Simulation summary

Task: estimate the PET-OMAD-S (machine-learned potential) result for triclinic BaCa₃W₂O₆F₈ (P1) (remark: doubtful: the cell and its end members may not have kept one structure).
Answer: alloy formation enthalpy from the Cc parent compounds Ba₂WO₃F₄ and Ca₂WO₃F₄ -12.43 meV/atom